Simulation summary

* Ta3W13 (space group Amm2): r²SCAN distance from tantalum to the furthest atom in its first coordination sphere 2.803 Å